- CaSc2S4 (space group Pnma, orthorhombic): r²SCAN highest polar longitudinal frequency 418 cm-1
- MgZnS2 (space group Cm, monoclinic), electron transport: HSE06 + spin-orbit coupling Seebeck coefficient at 600 K (doping 1e+18 per cm³) -399 μV/K, Seebeck coefficient at 600 K (doping 1e+19 per cm³) -209 μV/K, Seebeck coefficient at 600 K (doping 1e+20 per cm³) -69 μV/K
- WC-type NbN (space group P-6m2, hexagonal): r2SCAN + spin-orbit coupling (remark: The undoped crystal's own electrons and holes change the coefficient by 10 μV/K or more up to 10²⁰ per cm³ at 300 K, up to 10²¹ at 600 K and up to 10²¹ at 900 K, and the second set's often at heavier doping and lower temperature too. Those values hang on the overlap, and on giving electrons and holes the same relaxation time. r2SCAN can close a real gap. HSE06 gives these bands no gap) undoped conductivity over relaxation time (300 K) 32 ×10¹⁸ per Ω m s, undoped conductivity over relaxation time (600 K) 35 ×10¹⁸ per Ω m s, undoped conductivity over relaxation time (900 K) 41 ×10¹⁸ per Ω m s
- Sn2Se3 (space group P-3m1, trigonal): PBEsol + spin-orbit coupling superconducting temperature at other mu star (0.10) 3.7 K, superconducting temperature at other mu star (0.16) 1.9 K